First-principles data

| compound | method | remark | shortest adsorbate-surface Rh-Rh bond length [Å] | d(C_ads–Rh_surf), shortest [Å] | d(H_ads–Rh_surf), shortest [Å] | longest Rh-C bond length in the adsorbate [Å] | largest C-C bond length inside the adsorbate [Å] | longest C-H bond length in the adsorbate [Å] |
|---|---|---|---|---|---|---|---|---|
| Rh(CH2CHCHCH2)Cp adsorbed on Rh(100) | rev-vdW-DF2 | an adsorbate's ring lies on the surface, and has nearly left its metal | 2.50 | 2.10 | 1.96 | 2.18 | 1.48 | 1.15 |